Si (space group #227), interstitial H at the Frank partial of vacancy type, Burgers vector 1/3⟨111⟩, line along ⟨110⟩, fault plane (111), core structure: 5/7 ring, with every atom fourfold, one defect per 15.4 Å of line
functional: HSE06 on r2SCAN geometries
remark: the same calculation in r2SCAN missed its lab check
E_b to the dislocation (E_b > 0 attractive), E_F at midgap, q_core = 0, q_bulk = +1: 0.72 eV
dislocation binding energy of the defect with charge +1, positive if attractive: 0.70 eV
dislocation binding energy of the defect with charge -1, positive if attractive: 1.08 eV

GaAs (space group #216), nickel on the gallium sublattice at the Ga core of a vacancy-type Frank partial, Burgers vector 1/3⟨111⟩, line along ⟨110⟩, fault plane (111), lowest core structure found, one defect per 16.0 Å of line
functional: r2SCAN
remark: this method missed its lab check in Si
binding energy to the dislocation (positive = attractive) at a Fermi level 0.09 eV above the VBM: 0.81 eV
binding energy to the dislocation (positive = attractive) at a Fermi level 0.85 eV above the VBM: 0.94 eV

SiC (space group #186), Li interstitial at the C core of the vacancy-type Frank partial, 4H polytype, Burgers vector 1/4[0001], line along ⟨11-20⟩, fault plane (0001), lowest core structure found, one defect per 12.3 Å of line
functional: r2SCAN
remark: this method missed its lab check in Si
E_b to the dislocation (E_b > 0 attractive), E_F at midgap, q_core = 0, q_bulk = +1: 1.72 eV
dislocation binding energy of the defect with charge +1, positive if attractive: 1.27 eV

InP (space group F-43m), Mg on In's site at the P core of the 90° Shockley partial, Burgers vector 1/6⟨112⟩, line along ⟨110⟩, glide plane (111), core structure: glide set, with the double-period reconstruction, one defect per 16.7 Å of line
functional: dielectric-dependent r2SCAN hybrid on r2SCAN geometries
remark: the same calculation in r2SCAN missed its lab check in Si; includes the potential of a charged line, which depends on the cell
dislocation binding energy of the defect with charge -1, positive if attractive: 0.60 eV

AlSb (space group #216), O substituting for Sb at the Al core of a 30° Shockley partial, Burgers vector 1/6⟨112⟩, line along ⟨110⟩, glide plane (111), core structure: glide set, with its core atoms paired along the line, one defect per 17.5 Å of line
functional: r2SCAN
remark: this method missed its lab check in Si; includes the potential of a charged line, which depends on the cell
binding energy to the dislocation (positive = attractive) at a Fermi level 0.14 eV above the VBM: 1.28 eV
binding energy to the dislocation (positive = attractive) at a Fermi level 1 eV above the VBM: 0.92 eV

GaN (space group P63mc), Y on Ga's site at the threading screw (c-type) dislocation, Burgers vector [0001], line along [0001], lowest core structure found, one defect per 10.4 Å of line
functional: r2SCAN
remark: this method missed its lab check in Si
dislocation binding energy of the defect with charge 0, positive if attractive: 1.56 eV

C (space group #227), N_C at the 90° Shockley partial, Burgers vector 1/6⟨112⟩, line along ⟨110⟩, glide plane (111), core structure: glide set, with the double-period reconstruction, one defect per 10.1 Å of line
functional: dielectric-dependent r2SCAN hybrid on r2SCAN geometries
remark: the same calculation in r2SCAN missed its lab check in Si
E_b to the dislocation (E_b > 0 attractive), E_F at midgap, q_core = 0, q_bulk = +1: 1.67 eV

AlAs (space group #216), substitutional Fe on the Al site at the Al-core 90° Shockley partial, Burgers vector 1/6⟨112⟩, line along ⟨110⟩, glide plane (111), core structure: glide set, with the double-period reconstruction, one defect per 16.1 Å of line
functional: HSE06 on r2SCAN geometries
remark: the same calculation in r2SCAN missed its lab check in Si
dislocation binding energy of the defect with charge 0, positive if attractive: 0.70 eV

ZnO (space group #186), O-site vacancy at the screw-type threading dislocation with Burgers vector c, Burgers vector [0001], line along [0001], lowest core structure found, one defect per 10.4 Å of line
functional: HSE06 on r2SCAN geometries
remark: the same calculation in r2SCAN missed its lab check in Si
dislocation binding energy of the defect with charge +2, positive if attractive: 2.64 eV
dislocation binding energy of the defect with charge 0, positive if attractive: 1.69 eV

Au (space group #225), Si solute substituting for Au at the 60° dislocation with Burgers vector 1/2⟨110⟩, Burgers vector 1/2⟨110⟩, line along ⟨110⟩, glide plane (111), one defect per 8.7 Å of line
functional: PBEsol
remark: the same calculation in r2SCAN missed its lab check in other metals
binding energy to the dislocation (positive = attractive): 0.31 eV

Ge (space group Fd-3m), interstitial Ag at the Lomer edge dislocation, Burgers vector 1/2⟨110⟩, line along ⟨110⟩, glide plane (001), core structure: 5/7 ring, one defect per 16.1 Å of line
functional: HSE06 on r2SCAN geometries
remark: the same calculation in r2SCAN missed its lab check in Si; an electronic state is unsure; the crystal between the cell's cores is strongly sheared
binding energy to the dislocation (positive = attractive) at a Fermi level 0.05 eV above the VBM: 1.11 eV
binding energy to the dislocation (positive = attractive) at a Fermi level 0.14 eV above the VBM: 1.11 eV

Ag (space group #225), 1/2⟨110⟩ edge dislocation with an F interstitial, Burgers vector 1/2⟨110⟩, line along ⟨112⟩, glide plane (111), one defect per 9.9 Å of line
functional: r2SCAN on PBEsol geometries
remark: this method missed its lab check
binding energy to the dislocation (positive = attractive): 0.66 eV